- H-terminated Ge(001)-(2×1), reaction SiHCl3(g) + H* → SiHCl2* + HCl(g) (exchange with a surface group; the molecule's Si atom gives one of its own H atoms to the leaving group, and takes the surface's) at a surface Sn atom next to Ge, surface supercell of 2.56 nm²: transition-state theory on r²SCAN+rVV10 (remark: not checked against measurements) log10 of the reaction rate per free site in s⁻¹ from the gas at 1 Torr and 300 °C -10.2, log10 of the reaction rate per free site in s⁻¹ from the gas at 1 Torr and 400 °C -8.3, log10 of the reaction rate per free site in s⁻¹ from the gas at 1 Torr and 500 °C -6.9, log10(k/s⁻¹) from an intermediate at 300 °C -1.9, log10(k/s⁻¹) from an intermediate at 400 °C 0.3, log10(k/s⁻¹) from an intermediate at 500 °C 1.9